Simulation summary

Task: estimate the PBEsol ΔSCF on r2SCAN+rVV10 geometries result for a surface O atom (bonded to 3 Ru, and to W of the adsorbate; level with the adsorbate-free surface's top heavy atom) beside intact adsorbed WOCl4 on Ru(0001), with a quarter layer of O in hcp hollows (2×2) (coverage 0.99 per nm²) (remark: its lab check passed, but had no case like this; at best metastable, as a reacted form is lower).
Answer: O 1s core-level binding energy relative to EF (calibrated against one experimental peak) 531.37 eV

Q: What does rev-vdW-DF2 give for the reaction Ni(CH3C(O)CHC(CH2)O)(acac)* → Ni(acac)* + CH3C(O)CHC(CH2)O* on Al-terminated NiAl(100) (acac: acetylacetonate) (remark: the barrier may be far too high, as the path may not begin at the reactant's lowest pose)?
A: The r(Ni···O) of the scissile bond in the transition structure is 2.73 Å, the absolute value of the transition-state imaginary frequency, frozen slab is 65 cm⁻¹, the net Bader charge of the adsorbate at the transition state is -5.14 e and the zero-point vibrational energy correction to the forward reaction barrier is 0.01 eV.